Calculations on the CH3CH(CH3)OH adsorbate on (021)-oriented C49 TiSi2 terminated by its Si plane (lattice constants a < c < b) with r²SCAN+rVV10//rev-vdW-DF2 (remark: the same calculation in rev-vdW-DF2 missed its lab check) yield an adsorption energy ΔE_ads (exothermic negative) of -0.72 eV and an energy of formation from CH4(g), H2O(g) and H2(g) of 1.66 eV.
With r²SCAN+rVV10, we obtain for SiPh(OMe)3 adsorbed on hydroxylated α-Al2O3(0001), with 15.3 bridging OH per nm² (coverage 0.73 × 10¹⁴ cm⁻², molecular state) (remark: not checked against measurements) an adsorbate binding energy E_b (more negative = stronger binding) of -1.14 eV.
Calculations on Si2Cl6 adsorbed on Ni/Si-terminated NiSi(010) (axes b < a < c) with r²SCAN+rVV10//rev-vdW-DF2 (remark: the same calculation in rev-vdW-DF2 missed its lab check) yield an adsorption energy ΔE_ads (exothermic negative) of -0.64 eV and an energy of formation from HCl(g), SiH4(g) and H2(g) of -5.56 eV.
Calculations on Cl adsorbed on the Si-terminated (112) surface of tetragonal MoSi2 with 12.1 preadsorbed O atoms per nm² (cell cross-section 1.24 nm^2) with optB88-vdW//rev-vdW-DF2 (remark: the same calculation in rev-vdW-DF2 missed its lab check on clean surfaces; the surface itself rearranges; the layer has a lower arrangement that the search missed; may include a further rebuilding of the surface) yield an adsorption energy ΔE_ads (exothermic negative) of -3.48 eV and a ΔE_ads relative to the clean surface (positive = weaker adsorption) of 0.28 eV.
Calculations on pyridine adsorbed on β-Si3N4(0001) with 6.0 OH and 6.0 NH per nm² (coverage 0.67 × 10¹⁴ cm⁻², molecular state) with rev-vdW-DF2//r²SCAN+rVV10 (remark: not checked against measurements; the surface is metastable, as it has a lower form) yield an adsorbate binding energy E_b (more negative = stronger binding) of -0.76 eV.
Calculations on GaMe3 adsorbed on chlorinated monoclinic HfO2(-111), with 2.3 terminal Cl and 6.9 bridging Cl per nm² (coverage 0.76 × 10¹⁴ cm⁻², molecular state) with RPBE-D3//r²SCAN+rVV10 (remark: not checked against measurements) yield an adsorbate binding energy E_b (more negative = stronger binding) of -0.45 eV.
Calculations on the N2H4/monoclinic ZrO2(-111) adsorption system, bare surface (coverage 0.75 × 10¹⁴ cm⁻², molecular state) with RPBE-D3//r²SCAN+rVV10 yield an adsorbate binding energy E_b (more negative = stronger binding) of -1.61 eV.
With HSE06-D3//r²SCAN+rVV10, we obtain for EtSH adsorbed on hydroxylated bixbyite In2O3(111), with 3.4 bridging OH per nm² (coverage 0.56 × 10¹⁴ cm⁻², molecular state) (remark: not checked against measurements; at best metastable, as a reacted form is lower in r2SCAN+rVV10) an adsorbate binding energy E_b (more negative = stronger binding) of -0.87 eV.
Calculations on TiI4 adsorbed on N/Ti-terminated TiN(100) with optB88-vdW//rev-vdW-DF2 (remark: the same calculation in rev-vdW-DF2 missed its lab check; an adsorbed state has a lower form, perhaps behind a barrier) yield an adsorption energy ΔE_ads (exothermic negative) of -2.16 eV and an E_f [reference phases: Ti(s), HI(g), H2(g)] of -6.91 eV.
Calculations on NMe3 adsorbed on Si0.5Ge0.5(100)-(2×1), with one H on each dimer atom (coverage 0.82 × 10¹⁴ cm⁻², molecular state) with rev-vdW-DF2//r²SCAN+rVV10 (remark: not checked against measurements; one random arrangement of the alloy) yield an adsorbate binding energy E_b (more negative = stronger binding) of -0.29 eV.
Calculations on SiHCl3 adsorbed on bare Ge(100), with buckled dimers (p(2×2)) (coverage 0.78 per nm², intact) with r²SCAN+rVV10 (remark: this method missed its lab check; at best metastable, as a reacted form is lower in r2SCAN+rVV10) yield an adsorbate binding energy E_b (more negative = stronger binding) of -0.48 eV.
Calculations on pyrrole adsorbed on bare Rh(111) (coverage 1.01 per nm², intact) with vdW-DF2 (remark: the same calculation in r2SCAN+rVV10 missed its lab check) yield an adsorbate binding energy E_b (more negative = stronger binding) of -0.73 eV.
Calculations on AlHMe2 adsorbed on bare Mo(110) (coverage 0.89 × 10¹⁴ cm⁻², molecular state) with r²SCAN+rVV10 (remark: this method missed its lab check; partly dissociated, with a bond stretched by over 18%; counts from the monomer, though the vapour can be largely dimers; at best metastable, as a reacted form is lower in r2SCAN+rVV10) yield an adsorbate binding energy E_b (more negative = stronger binding) of -2.90 eV.
With RPA@PBEsol//r²SCAN+rVV10, we obtain for HfCl4 adsorbed on monolayer MoS2 (freestanding) (coverage 0.72 × 10¹⁴ cm⁻², molecular state) (remark: not checked against measurements) an adsorbate binding energy E_b (more negative = stronger binding) of -0.40 eV.
Calculations on Al(Me-amd)Cl2 adsorbed on Al/Co-terminated CoAl(110) (Me-amd: N,N'-dimethylacetamidinate) with RPBE//rev-vdW-DF2 (remark: the same calculation in rev-vdW-DF2 missed its lab check) yield an adsorption energy ΔE_ads (exothermic negative) of 0.03 eV and a formation energy referenced to solid Al and gas-phase CH4, NH3, HCl and H2 of 2.03 eV.
Calculations on Mo(NtBu)2(NMe2)2 adsorbed on amorphous SiO2 with 4.1 OH per nm² (coverage 0.34 × 10¹⁴ cm⁻², molecular state) with HSE06-D3//r²SCAN+rVV10 (remark: the same calculation in r2SCAN+rVV10 missed its lab check; one small patch, and a learned potential made the glass; the surface is metastable, as it has a lower form; at best metastable, as a reacted form is lower in r2SCAN+rVV10) yield an adsorbate binding energy E_b (more negative = stronger binding) of -1.38 eV.